PBEsol gives a neutral vacant aluminum site (VAl) in strontium aluminum niobate (Sr2AlNbO6) in I4/m, tetragonal (supercell of 40 atoms) (remark: doubtful: the moment doesn't fit the electron count, so bands are partly filled on this k-mesh) a theoretical widest DOS gap near the Fermi level EF of 2.922 eV and a theoretical energy gap between occupied and unoccupied states of 0.000 eV.